Simulation summary

compound  system  theory  mixing enthalpy ΔH_mix with respect to GeTe and GeS in the same 2D structure [meV per atom]
Ge6Te5S  2D sheet  SevenNet-0 (machine-learned potential)  11.05